- bare Cu(111), surface Cu atom (bonded to 9 Cu, and to Ti of the adsorbate; level with the adsorbate-free surface's top heavy atom; Cu-Cu 2.46 to 2.54 Å, Cu-adsorbate Ti 2.61 Å; one of 2 alike) beside the adsorbed product of the step Ti(NMe2)3* → Ti(NMe2)2* + NMe2* (earlier: Ti(NMe2)4 dissociates at its bond to NMe2), coverage 1.14 per nm²: r²SCAN on r²SCAN+rVV10 geometries (remark: the product may have lower forms) atoms-in-molecules (AIM) charge on Cu in the ground state -0.23 e, final-state Bader charge of Cu, including the core-hole charge 0.24 e, full span of initial-state Cu 2p3/2 XPS shifts within the set of like atoms (highest − lowest) 0.36 eV